Calculated properties

| compound | symmetry | case | theory | remark | result |
|---|---|---|---|---|---|
| a-In-Zn-O (cation ratio In:Zn = 1:5) | - | Zn atom (bonded to 4 O; 2.84 Å from the defect) at interstitial H (charge -1; as a hydroxyl; nearest metals Zn at 2.3 Å, Zn at 2.5 Å, Zn at 2.5 Å, Zn at 2.5 Å and In at 2.8 Å) | HSE06 on r2SCAN geometries | such values missed their lab check; a learned potential made the glass; it may ionize in a larger cell; metals trap two of the electrons, and in HSE06 such forms are almost never as stable as charge +1; includes a lasting rearrangement of the glass | zinc-67 quadrupolar coupling C_Q 25.0 MHz |
| H-passivated Si(100)-2×1 surface made up of H–Si–Si–H dimers | - | band of the symmetric C-H stretch of CH3 bonded to O (2 modes per cell) at the reacting site after the step Si-H* + SiPh(OMe)3 → Si-SiPh(OMe)2* + MeOH, 1.2 nm² cell | DFT-PBEsol | not checked against measurements; the product may have lower forms; rough, from few k-points | in-plane infrared intensity I_x + I_y per cell 150 km/mol |
| (11-20) surface of 4H-SiC with H adsorbed on the remaining sites | - | reaction CH3* + H* → CH2* + H2(g) (elimination from an adsorbed fragment; the group's H leaves with the other site's H) at two bonded surface atoms (Si-CH3 and C-H), 1.07 nm² cell | HSE06-D3(BJ)//r2SCAN+rVV10 | not checked against measurements; the path's product lies well above the lowest | reaction energy to the separated products 4.36 eV; reaction energy to the adsorbed products, before desorption 4.29 eV; desorption energy E_des of the gaseous product 0.07 eV |
| Ru substituting for Al at the Σ11 (113)[1-10] symmetric tilt grain boundary in L12 Al3Sc | - | 1.81 solute atoms per nm² | LAK + Landauer transport | the same calculation in r2SCAN missed its lab check on pure metals' clean boundaries; the solute hardly binds there; the solute's site lies off the boundary plane; the functionals differ widely on the added resistance; may not be converged | change in specific resistance relative to the clean grain boundary 0 fΩ m²; resistance–area product (RA) 1.77 fΩ m²; average electron reflection coefficient 50.3 %; area-normalized Landauer conductance 0.2840 ×10¹⁵ S/m² |
| gallium nitride | - | W substitutional on Ga (W_Ga), charge +2, spin 1/2, about Cs symmetry, nucleus: Ga with 4 N at 1.92 to 2.03 Å, 3.27 Å from the atom with the most spin, mean of 2 alike | PBEsol on HSE06 geometries | the isotropic part lacks core polarization | isotropic hf interaction constant a of ⁶⁹Ga 55.1 MHz; dipolar hyperfine coupling T(⁶⁹Ga) (A∥ = A_iso + 2T) 2.57 MHz |
| Zn(C6H15NO3)(H2O)2²⁺ (aq) | - | octahedral, singlet, ligand bound by 3 alcohol OH and 1 amine N, protonated at coordinated alcohol O ×3; ligand, in any protonation state: triethanolamine | ωB97M-V/SMD//B3LYP-D4 with 12 explicit outer waters | - | total charge on the outer waters from IAO population analysis 0.35 e |
| hydroxylated m-HfO2(-111) surface (OH coverage: 2.3 nm⁻² terminal, 2.3 nm⁻² bridging) | - | band of the Hf-O stretch of OH bonded to Hf (one mode per cell) at the reacting site before the step O-H* + Si2Cl6 → O-Si(SiCl3)Cl2* + HCl (SiCl3 = trichlorosilyl), 1.3 nm² cell | rev-vdW-DF2 | such values missed their lab check in r2SCAN+rVV10; less sure, as it couples to atoms that were held | harmonic frequency 517 cm⁻¹ |
| a-In-Ga-O (cation ratio In:Ga = 1:2) | - | O atom (bonded to 1 In and 2 Ga; 2.81 Å from the defect) at interstitial H (charge +1; as a hydroxyl; nearest metals Ga at 2.3 Å, In at 2.7 Å, Ga at 3.1 Å, In at 3.3 Å and Ga at 3.3 Å) | DFT-r2SCAN | such values missed their lab check; a learned potential made the glass | ¹⁷O quadrupole coupling constant (C_Q) 5.68 MHz; quadrupole asymmetry parameter η 0.43 |
| the reaction MoOCl3* + B* → MoOCl2* + BCl* on Mo(110) precovered with 23.2 B per nm² | - | 1.12 nm² cell | r2SCAN+rVV10//rev-vdW-DF2 | the same calculation in rev-vdW-DF2 missed its lab check on clean surfaces' barriers | activation energy relative to the separately adsorbed reactants 1.14 eV |
| reaction IrCp(CO)2* → Ir(cyclo[CCHCHCHCH])(CO)2* + H* on Ir(211) precovered with 7.7 O per nm² | - | 1.82 nm² cell | rev-vdW-DF2 | further bonds break past the saddle | breaking C-H bond distance at the TS 1.60 angstrom; magnitude of the TS imaginary frequency with the slab atoms held fixed 761 cm⁻¹; net QTAIM charge on the adsorbate in the transition state 0.04 e; ZPE difference between transition state and initial state -0.15 eV |
| aluminum nitride | P6_3mc | ordered alloy with Y substituting for 1 of 4 Al atoms, wurtzite structure, neutral Al3YN4 cell of symmetry P3m1, Y fills whole (0001) planes, in shear on (10-10) along [-12-10], other stresses relaxed | DFT-r2SCAN | the cell distorts with no load, and only one orientation of that was followed; a plane has slipped, so the cell is no longer wurtzite | relative volume change at 21% shear strain -0.7 %; relative volume change at 24.5% shear strain -1.4 % |
| interstitial O near the interface of SiO2 on GaN(1-100) | - | 0.5 Å into the amorphous SiO2 from interface 1, bonded to 2 Si at charge 0, bonded to 2 Si at charge -2 | DFT-r2SCAN | one site in one model; shallow levels aren't counted; the defect moves or rebonds away from this site | lowest-energy charge state with the Fermi level at the GaN valence band edge 0.00 e; stable charge state at the CBM of GaN -2 e |
| initially clean (100) surface of VN after 6.0 N per nm² have each been replaced by 3 Cl | - | 0.67 nm² cell | r2SCAN+rVV10 | a rebuilt layer, which a real surface needn't reach; from a provisional projection; its electronic state is in doubt | ⟨ICOHP⟩ of Cl–V bonds for an added Cl atom bound to 3 V with at least one of them over 0.6 Å higher than itself -2.22 eV; Cl–V bond order ⟨ICOBI⟩ for added Cl with 3-fold V coordination and at least one bonded V more than 0.6 Å above it 0.34 |
| a-In-Ga-O (cation ratio In:Ga = 3:1) | - | Ga atom (bonded to 4 O; to 5 O without the defect; 2.68 Å from the defect) at interstitial H (charge +1; as a hydroxyl; nearest metals Ga at 2.5 Å, In at 2.5 Å, Ga at 2.7 Å, In at 2.7 Å and Ga at 3.0 Å) | DFT-r2SCAN | such values missed their lab check; a learned potential made the glass; includes a lasting rearrangement of the glass | C_Q(⁷¹Ga) 19.5 MHz; quadrupole asymmetry parameter η 0.55 |
| Ta(CH3)2(NH2)Cl2(ads) → Ta(CH3)2Cl2(ads) + NH2(ads) on ε-TaN(10-11) (N termination) | - | - | harmonic transition-state theory on rev-vdW-DF2 | this method missed its lab check on barriers; a bond is so stretched that an adsorbate may be little more than its pieces | log10 of the rate constant of the forward reaction in s⁻¹ at 200 °C 10.2; log10 of the rate constant of the forward reaction in s⁻¹ at 300 °C 10.7; log10 of the rate constant of the forward reaction in s⁻¹ at 400 °C 11.1 |
| titanium disilicide | Cmcm | S hopping between interstitial positions, on the way S takes a site of Si and pushes that atom out | PBEsol on rescaled r2SCAN geometries | not checked against measurements; an unconverged hop may be higher | E_m (3D diffusion, without ZPE) 1.40 eV; E_m for 3D diffusion (incl. r2SCAN ZPE) 1.37 eV |
| dissociation of adsorbed RuH2(PF3)4 into adsorbed RuH2(PF3)3 and PF3 on the Al-terminated RuAl(100) surface precovered with 14.9 aluminum atoms per nm² | - | 1.61 nm² cell | harmonic transition-state theory on r2SCAN+rVV10//rev-vdW-DF2 | the same calculation in rev-vdW-DF2 missed its lab check on clean surfaces' barriers; the layer is metastable; may be too fast, as any rise to the separated fragments isn't counted | log10 of the rate constant of the forward reaction in s⁻¹ at 200 °C 6.7; log10 of the rate constant of the forward reaction in s⁻¹ at 300 °C 7.9; log10 of the rate constant of the forward reaction in s⁻¹ at 400 °C 8.8; log10 of the reactive uptake coefficient per gas-surface collision at T = 300 °C -4.5 |
| acac* + HCOOH* → Hacac* + HCOO* on Cu(111) | - | Hacac: acetylacetone (enol), acac: acetylacetonate | harmonic transition-state theory on RPBE//rev-vdW-DF2 | no saddle, as the path falls straight to the products | log10 of the site-normalized forward rate constant in s⁻¹ at unit coverages, 200 °C 4.2; log10 of the site-normalized forward rate constant in s⁻¹ at unit coverages, 300 °C 5.3; log10 of the site-normalized forward rate constant in s⁻¹ at unit coverages, 400 °C 6.0; 300 °C reverse rate constant per site at unit coverages, log10(k/s⁻¹) 0.3 |
| β-Si3N4(0001) with 6.0 surface NH2 and 6.0 surface NH species per square nanometre | - | reaction N-Zr(NEtMe)3* + NH3 → N-Zr(NH2)(NEtMe)2* + HNEtMe (co-reactant's ligand exchange; following N-H* + Zr(NEtMe)4 → N-Zr(NEtMe)3* + HNEtMe; the grafted Zr is bonded to one NH and one NH2 of the surface), 1.50 nm² cell | transition-state theory on r2SCAN+rVV10 | this method missed its lab check on barriers | log10 of the gas-surface reaction rate in s⁻¹ per free site at a reactant gas pressure of 1 Torr and 100 °C 0.0; log10 of the gas-surface reaction rate in s⁻¹ per free site at a reactant gas pressure of 1 Torr and 200 °C 0.5; log10 of the gas-surface reaction rate in s⁻¹ per free site at a reactant gas pressure of 1 Torr and 300 °C 0.9; log10 of the gas-surface reaction rate in s⁻¹ per free site at a reactant gas pressure of 1 Torr and 400 °C 1.2; log10 of the rate coefficient in s⁻¹ for crossing the barrier out of the adsorbed state at 100 °C 2.1; log10 of the rate coefficient in s⁻¹ for crossing the barrier out of the adsorbed state at 200 °C 4.4 |
| a-Ga-Zn-O (cation ratio Ga:Zn = 2:1) | - | Zn atom (bonded to 4 O; 3.39 Å from the defect) at an O vacancy holding one H (charge +1; as H on metal; the missing O was bonded to 2 Ga and 1 Zn; nearest metals Ga at 1.6 Å, Zn at 1.9 Å, Ga at 2.1 Å, Zn at 3.4 Å and Zn at 3.7 Å) | HSE06 on r2SCAN geometries | such values missed their lab check; a learned potential made the glass | zinc-67 quadrupolar coupling C_Q 38.8 MHz |
| amorphous In-Ga-Zn oxide (In:Ga:Zn = 5:1:3) | - | Ga atom (neighbours O at 1.82, 1.85, 1.85 and 2.00 Å; nearest metal Zn at 2.83 Å; 1.77 Å from the defect) at an O vacancy (charge +2; the missing O was bonded to 1 In, 1 Ga and 1 Zn; nearest metals Ga at 1.8 Å, Zn at 2.1 Å, In at 2.4 Å, Zn at 3.3 Å and In at 3.4 Å) | HSE06 on r2SCAN geometries | such values missed their lab check; a learned potential made the glass | C_Q(⁷¹Ga) 39.8 MHz; quadrupole asymmetry parameter η 0.28 |
| amorphous HfO2/amorphous InGaZnO4 heterostructure | - | O atom (bonded to 1 Ga at 1.83 Å and 2 Zn at 1.91 to 1.97 Å; 4.8 Å from the defect's centre; 1.4 Å into the amorphous InGaZnO4 from the interface) at an O vacancy (charge 0; 2.4 Å into the amorphous InGaZnO4 from the interface) in a stack | r2SCAN ΔSCF on HSE06 geometries | atoms' shifts narrowly missed their lab check; one small model of the interface; includes a wider rearrangement of the stack; atoms move off their sites; not converged with the cell's size | O 1s binding energy shift relative to the average inside the defect-free amorphous InGaZnO4 -0.75 eV |
| free-standing α-Ga2O3 in the corundum structure (R-3c, (11-20) slab, thickness = 4 cation layers) | - | indexed on a 5.0 × 5.0 × 13.4 Å cell, bare | LDA on r2SCAN+rVV10 geometries | not checked against measurements | vacuum-level difference ΔE_vac between the two sides (absolute value) 0.00 eV |
| Si–Co–Si-terminated CoSi2(111) dosed from the pristine state to 0.9 adsorbed S per nm² | - | removal of one surface atom as SiS(g), 1.10 nm² cell | RPBE//r2SCAN+rVV10 | not checked against measurements; an upper bound | ΔE_removal at the most favorable site found, with any ligands drawn from the surface 3.00 eV |